Calculated properties

- Si–Si oxidation by HO$_2$⁻(aq) in silicon modeled as the SiH(SiH$_3$)$_2$-SiH$_3$ cluster, with 1 more explicit water and 1 M etchant, oxidation over multiple steps: ωB97M-V/SMD//B3LYP-D4 (remark: this method missed its lab check; in ωB97M-V/SMD it lies below a neighboring minimum, so is no barrier from that side; with so few waters the separated reactants lie too high, so the etchant seems too reactive) ΔG‡(TS1) vs. separated reactants (Si–O formation, 25 °C) 26.6 kJ mol⁻¹
- H$_2$PO$_4$⁻ pathway for Si–N cleavage of the SiO_xN_y model cluster Si(OSiH$_3$)$_2$(NH$_2$)-NHSiH$_3$ in water, 1 M etchant, 3 more waters treated explicitly, associative channel: LC-ωPBE-D3(BJ)/SMD//B3LYP-D4 (remark: this method missed its lab check; no saddle was found, so a constrained structure stands in for it) ΔG‡(TS1) vs. separated reactants (Si–O formation, 25 °C) 39.6 kJ mol⁻¹
- Si-Si bond cleavage in SiF$_3$-SiH$_2$F (a cluster model of silicon) by OH⁻ in aqueous solution, 1 M etchant, 3 more waters treated explicitly, associative channel: DLPNO-CCSD(T)/CBS//B3LYP-D4 plus ωB97M-V/SMD solvation (remark: this method missed its lab check; no saddle was found, so a constrained structure stands in for it) ΔG‡(TS1) vs. separated reactants (Si–O formation, 25 °C) 32.2 kJ mol⁻¹
- HF$_2$⁻-mediated Si–Si scission of SiH$_3$-SiH$_3$ (a cluster representing silicon) in aqueous medium, cluster-continuum, 1 added explicit waters, etchant at 1 M, addition–elimination via an adduct: r2SCAN-D4/SMD//B3LYP-D4 (remark: this method missed its lab check; in ωB97M-V/SMD it lies below a neighboring minimum, so is no barrier from that side; the vibrations don't confirm a saddle; with so few waters the separated reactants lie too high, so the etchant seems too reactive) ΔG‡(TS1) vs. separated reactants (Si–F formation, 25 °C) 59.2 kJ mol⁻¹
- the aqueous cleavage of the Sn-O bond of Sn(OH)3-OSn(OH)3 (a cluster model of SnO2) by H3PO4, 1 further explicit water, etchant at 1 mol/L, a path on which the metal first binds the new group: ωB97M-V/SMD//B3LYP-D4 (remark: this method missed its lab check; in ωB97M-V/SMD it lies below a neighboring minimum, so is no barrier from that side; includes the metal's uptake of water; the metal may hold too few waters; forms with a further bridge, which can be much lower, were left out) ΔG‡(TS1) vs. separated reactants (Sn–O formation, 25 °C) -30.3 kJ mol⁻¹, Gibbs free energy of TS3 (Sn-O bond cleavage) relative to the separated reactants at 25 °C -30.7 kJ mol⁻¹
- the aqueous cleavage of the Ga-N bond of Ga(OH)2(H2O)-NHGa(OH)2(H2O) (a cluster model of GaN) by HF2⁻ with NH4⁺, 3 further explicit waters, etchant at 1 mol/L, its parts already together, a path on which the metal first binds the new group: LC-ωPBE-D3(BJ)/SMD//B3LYP-D4 (remark: this method missed its lab check; includes the metal's uptake of water; the metal may hold too few waters; forms with a further bridge, which can be much lower, were left out) ΔG‡(TS1) vs. separated reactants (Ga–F formation, 25 °C) 4.0 kJ mol⁻¹
- the aqueous cleavage of the Si-Ge bond of SiHF2-GeH3 (a cluster model of SiGe) by HF2⁻, 3 further explicit waters, etchant at 1 mol/L, associative path: r2SCAN-D4/SMD//B3LYP-D4 (remark: this method missed its lab check) ΔG‡(TS1) vs. separated reactants (Si–F formation, 25 °C) 21.1 kJ mol⁻¹
- Si-Si bond cleavage in SiF$_3$-Si(OH)$_3$ (a cluster model of silicon) by HF$_2$⁻ in aqueous solution, 1 M etchant, 3 more waters treated explicitly, associative channel: r2SCAN-D4/SMD//B3LYP-D4 (remark: this method missed its lab check; in ωB97M-V/SMD it lies below a neighboring minimum, so is no barrier from that side) ΔG‡(TS1) vs. separated reactants (Si–F formation, 25 °C) -4.3 kJ mol⁻¹
- wet-etch step in which HF and H$_3$O⁺ in water jointly break the Ge-O bond of the SiGe cluster model Ge(SiH$_3$)$_3$-OH, microsolvated by 3 additional H2O, c(preassociated etchant) = 1 mol/L, associative path: LC-ωPBE-D3(BJ)/SMD//B3LYP-D4 (remark: this method missed its lab check; no saddle was found, so a constrained structure stands in for it) ΔG at 25 °C from the separated reactants to the first transition state (Ge–F bond formation with hydrogen transfer) 32.0 kJ mol⁻¹
- aqueous H$_3$PO$_4$ attack breaking the Si-O bond of Si(CH$_2$OH)(OH)$_2$-OSiH$_3$ (cluster model of a low-k dielectric film or a silane monolayer), 1 M etchant, 3 more waters treated explicitly, associative channel: r2SCAN-D4/SMD//B3LYP-D4 (remark: this method missed its lab check; in ωB97M-V/SMD it lies below a neighboring minimum, so is no barrier from that side) ΔG‡(TS1) vs. separated reactants (Si–O formation, 25 °C) 38.7 kJ mol⁻¹
- the aqueous cleavage of the Si-O bond of Si(OSiH3)2(CH3)-OSiH3 (a cluster model of a low-k organosilicate) by water (helped by acetic acid), 3 further explicit waters, etchant at 1 mol/L, associative path: ωB97M-V/SMD//B3LYP-D4 (remark: this method missed its lab check; in ωB97M-V/SMD it lies below a neighboring minimum, so is no barrier from that side) ΔG‡(TS1) vs. separated reactants (Si–O formation, 25 °C) 72.8 kJ mol⁻¹
- aqueous cleavage of the Sn-O bond of Sn(CH3)(OH)2-OSn(OH)2CH3 (a cluster model of a tin-oxo resist) by HF with H3O⁺, microsolvated by 3 additional H2O, c(preassociated etchant) = 1 mol/L, entering ligand first adds to the metal center: PBE0-D3(BJ)/SMD//B3LYP-D4 (remark: this method missed its lab check; the vibrations don't confirm a saddle; includes the metal's uptake of water; the metal may hold too few waters; forms with a further bridge, which can be much lower, were left out) ΔG at 25 °C from the separated reactants to the first transition state (Sn–F bond formation with hydrogen transfer) -32.7 kJ mol⁻¹
- Ti-O bond breaking by F⁻(aq) in TiO$_2$ modeled as a Ti(OH)$_3$-OTi(OH)$_3$ cluster, 3 additional explicit H₂O, etchant at 1 mol L⁻¹, path starting with binding of the new group at the metal center: ωB97M-V/SMD//B3LYP-D4 (remark: this method missed its lab check; includes the metal's uptake of water; the metal may hold too few waters; forms with a further bridge, which can be much lower, were left out) ΔG‡(TS1) vs. separated reactants (Ti–F formation, 25 °C) 15.1 kJ mol⁻¹, G(TS2) − G(separated reactants) for the Ti–O bond-breaking step at 25 °C 26.0 kJ mol⁻¹, relative free energy of the product complex (PC) at 25 °C, with the sum of the isolated reactants set to zero 4.6 kJ mol⁻¹
- aqueous-phase reaction between HF$_2$⁻ and SiH(OSiH$_3$)$_2$–OSiH$_3$ (hydrogen silsesquioxane cluster model) that breaks the Si–O bond, 1 M etchant, 3 more waters treated explicitly, associative channel: r2SCAN-D4/SMD//B3LYP-D4 (remark: this method missed its lab check; no saddle was found, so a constrained structure stands in for it) ΔG‡(TS1) vs. separated reactants (Si–F formation, 25 °C) 41.3 kJ mol⁻¹
- the aqueous cleavage of the Si-N bond of SiF3-NHCH3 (a cluster model of SiCN) by F⁻, 3 further explicit waters, etchant at 1 mol/L, associative path: ωB97M-V/SMD//B3LYP-D4 (remark: this method missed its lab check; no saddle was found, so a constrained structure stands in for it) ΔG‡(TS1) vs. separated reactants (Si–F formation, 25 °C) 26.9 kJ mol⁻¹
- splitting of Si(OH)F$_2$-OSi(OH)$_3$ (model cluster for SiO$_2$) at its Si–O bond by the OH⁻ anion together with the N(CH$_3$)$_4$⁺ cation in aqueous medium, microsolvated by 3 additional H2O, c(preassociated etchant) = 1 mol/L, associative path: PBE0-D3(BJ)/SMD//B3LYP-D4 (remark: this method missed its lab check; in ωB97M-V/SMD it lies below a neighboring minimum, so is no barrier from that side) ΔG‡(TS1) vs. separated reactants (Si–O formation, 25 °C) -19.7 kJ mol⁻¹
- the aqueous cleavage of the Ge-O bond of Ge(OGeH3)2(OH)-OGeH3 (a cluster model of GeO2) by H2O2 (keeping its O-O bond), 3 further explicit waters, etchant at 1 mol/L, associative path: PBE0-D3(BJ)/SMD//B3LYP-D4 (remark: this method missed its lab check; in ωB97M-V/SMD it lies below a neighboring minimum, so is no barrier from that side) G$_{rel}$ of the 1st TS (Ge–O formation with 2-fold H transfer, 25 °C, separated reactants as reference) 61.6 kJ mol⁻¹, relative free energy of the second transition structure (H transfer) at 25 °C, with the sum of the isolated reactants set to zero 60.2 kJ mol⁻¹
- aqueous-phase scission of the gallium–oxygen bond in GaF$_2$(H$_2$O)-OGa(OH)$_2$(H$_2$O) (a molecular model for Ga$_2$O$_3$) by HF, 3 additional explicit H₂O, etchant at 1 mol L⁻¹, path starting with binding of the new group at the metal center: PBE0-D3(BJ)/SMD//B3LYP-D4 (remark: this method missed its lab check; includes the metal's uptake of water; the metal may hold too few waters; forms with a further bridge, which can be much lower, were left out) ΔG at 25 °C from the separated reactants to the first transition state (Ga–F bond formation with hydrogen transfer) 5.6 kJ mol⁻¹, Gibbs free energy of the intermediate (bond intact, new non-water ligand on the metal) relative to the separated reactants at 25 °C -29.1 kJ mol⁻¹, relative free energy of the product complex (PC) at 25 °C, with the sum of the isolated reactants set to zero -9.9 kJ mol⁻¹
- Si-O bond hydrolysis of SiH$_3$-OH with H$_3$PO$_4$ assistance in aqueous medium, 1 M etchant, 3 more waters treated explicitly, associative channel: ωB97M-V/C-PCM//B3LYP-D4 (remark: this method missed its lab check; in ωB97M-V/SMD it lies below a neighboring minimum, so is no barrier from that side) ΔG at 25 °C from the separated reactants to the first transition state (Si–O bond formation with hydrogen transfer) 51.2 kJ mol⁻¹, ΔG$_{TS2}$ (Si-O breaking + H transfer, T = 25 °C, relative to the free reactants) 49.0 kJ mol⁻¹
- the aqueous oxidation of the Si-Si bond of SiH2-SiH2 in the ring SiH2(SiH2)4 (a cluster model of amorphous silicon) by peracetic acid, 3 further explicit waters, etchant at 1 mol/L, multistep oxidation: r2SCAN-D4/SMD//B3LYP-D4 (remark: this method missed its lab check; in ωB97M-V/SMD it lies below a neighboring minimum, so is no barrier from that side) G$_{rel}$ of the 1st TS (Si–O formation with 3-fold H transfer, 25 °C, separated reactants as reference) 81.2 kJ mol⁻¹
- hydrolytic cleavage of the Si–N bond in water, aided by H$_3$PO$_4$, at a SiH-NH vertex of the otherwise H-capped Si$_4$(NH)$_6$ cage used to model silicon nitride, 1 M etchant, 3 more waters treated explicitly, associative channel: ωB97M-V/C-PCM//B3LYP-D4 (remark: this method missed its lab check; no saddle was found, so a constrained structure stands in for it) ΔG‡(TS1) vs. separated reactants (Si–O formation, 25 °C) 19.0 kJ mol⁻¹
- H$_3$O⁺-mediated Si–O bond hydrolysis in Si(OSiH$_3$)(OH)$_2$–OSiH$_3$ (SiO$_2$ cluster model) in aqueous solution, 1 M etchant, 4 more waters treated explicitly, associative channel: PBE0-D3(BJ)/SMD//B3LYP-D4 (remark: this method missed its lab check; in ωB97M-V/SMD it lies below a neighboring minimum, so is no barrier from that side; probably too high, as the hydronium must stay beside the bond) ΔG‡(TS1) vs. separated reactants (Si–O formation, 25 °C) 72.5 kJ mol⁻¹, relative free energy of the second transition structure (H transfer) at 25 °C, with the sum of the isolated reactants set to zero 73.4 kJ mol⁻¹, Gibbs energy ΔG at 25 °C of the third TS referenced to the separated reactants (Si–O bond rupture accompanied by 2 hydrogen transfers) 79.2 kJ mol⁻¹
- the aqueous oxidation of the Si-C bond of Si(OSiH3)(OH)2-CH3 (a cluster model of a low-k organosilicate) by H2O2, 3 further explicit waters, etchant at 1 mol/L, multistep oxidation: r2SCAN-D4/SMD//B3LYP-D4 (remark: this method missed its lab check; in ωB97M-V/SMD it lies below a neighboring minimum, so is no barrier from that side) G$_{rel}$ of the 1st TS (Si–O formation with 2-fold H transfer, 25 °C, separated reactants as reference) 78.6 kJ mol⁻¹
- H$_3$O⁺-mediated In–P bond hydrolysis in InCl$_2$(H$_2$O)–PH$_2$ (InP cluster model) in aqueous solution, hydrolysis reaction, 3 additional explicit waters, etchant concentration 1 mol/L: LC-ωPBE-D3(BJ)/SMD//B3LYP-D4 (remark: this method missed its lab check; includes the metal's uptake of water; the metal may hold too few waters) free energy of the first TS referenced to the isolated reactants, 2 H transferred, T = 25 °C 53.9 kJ mol⁻¹
- HCl-induced Ge–O bond scission in GeF$_3$-OSi(OH)$_3$ (a cluster representing germanium silicate) in water, microsolvated by 3 additional H2O, c(preassociated etchant) = 1 mol/L, associative path: ωB97M-V/SMD//B3LYP-D4 (remark: this method missed its lab check; no saddle was found, so a constrained structure stands in for it) ΔG‡(TS1) vs. separated reactants (Ge–Cl formation, 25 °C) 19.1 kJ mol⁻¹
- aqueous-phase Si–Br bond cleavage by H2O in a Si(SiH$_3$)$_3$–Br cluster representing silicon after halogen etching, +2 explicit H2O, pure H2O, associative: PBE0-D3(BJ)/SMD//B3LYP-D4 (remark: this method missed its lab check; no saddle was found, so a constrained structure stands in for it) ΔG‡(TS1) vs. separated reactants (Si–O formation, 25 °C) 26.9 kJ mol⁻¹
- GeH$_2$(GeH$_3$)-GeH$_3$ + F⁻ reaction in water (Ge-Ge cleavage, Ge cluster model), reactants plus 6 explicit H2O, etchant conc. 1 M, direct non-adduct route: ωB97M-V/C-PCM//B3LYP-D4 (remark: this method missed its lab check; no saddle was found, so a constrained structure stands in for it; in ωB97M-V/SMD it lies below a neighboring minimum, so is no barrier from that side) free energy of activation for step 1 (Ge-Ge bond rupture with Ge-F bond formation) relative to the separate reactants at 25 °C 133.7 kJ mol⁻¹
- aqueous oxidation of the Ge-Ge bond of Ge(OGeH3)2(GeH3)-GeH3 (a cluster model of germanium under its native oxide) by H2O2, 1 M etchant, +3 explicit H2O, multi-step oxidation: LC-ωPBE-D3(BJ)/SMD//B3LYP-D4 (remark: this method missed its lab check; in ωB97M-V/SMD it lies below a neighboring minimum, so is no barrier from that side) G$_{rel}$ of the 1st TS (Ge–O formation with 2-fold H transfer, 25 °C, separated reactants as reference) 85.1 kJ mol⁻¹
- bond-breaking attack of HF with H$_3$O⁺ on the Si–Si bond of the Si model cluster Si(SiH$_3$)$_2$F-SiH$_3$ in water, microsolvated by 3 additional H2O, c(preassociated etchant) = 1 mol/L, associative path: ωB97M-V/SMD//B3LYP-D4 (remark: this method missed its lab check; in ωB97M-V/SMD it lies below a neighboring minimum, so is no barrier from that side) G$_{rel}$ of the 1st TS (Si–F formation with 2-fold H transfer, 25 °C, separated reactants as reference) 53.4 kJ mol⁻¹
- Si-N bond-breaking step in wet etching of SiBN (modeled by the SiF$_3$-NHBH$_2$ cluster) by liquid water, +3 explicit H2O, pure H2O, associative: r2SCAN-D4/SMD//B3LYP-D4 (remark: this method missed its lab check; no saddle was found, so a constrained structure stands in for it; in ωB97M-V/SMD it lies below a neighboring minimum, so is no barrier from that side) ΔG‡(TS1) vs. separated reactants (Si–O formation, 25 °C) 19.2 kJ mol⁻¹
- the aqueous oxidation of the Ga-As bond of Ga(OH)2(H2O)-AsH2 (a cluster model of GaAs) by HO2⁻, 3 further explicit waters, etchant at 1 mol/L, multistep oxidation: ωB97M-V/SMD//B3LYP-D4 (remark: this method missed its lab check; probably too high, as this functional overestimates saddles with a long O-O bond; includes the metal's uptake of water; the metal may hold too few waters) G$_{rel}$(TS1), separated-reactant reference, As–O formation and O–O cleavage, 25 °C 58.9 kJ mol⁻¹
- oxidation of the Ge-Ge bond in the Ge(GeH$_3$)$_2$(OH)-GeH$_3$ cluster (a model for germanium) by CH3C(O)OOH in the presence of HF in aqueous medium, 3 more explicit waters, c(etchant) = 1 mol/L, etchant preassembled, oxidation in multiple steps: LC-ωPBE-D3(BJ)/SMD//B3LYP-D4 (remark: this method missed its lab check; no saddle was found, so a constrained structure stands in for it) ΔG at 25 °C from the separated reactants to the first transition state (Ge–O bond formation with hydrogen transfer) 46.4 kJ mol⁻¹